Computed values

SevenNet-0 (machine-learned potential) gives LaIr2 (Fd-3m) a lowest optical phonon at the zone centre (negative if imaginary) of 42.23 cm⁻¹.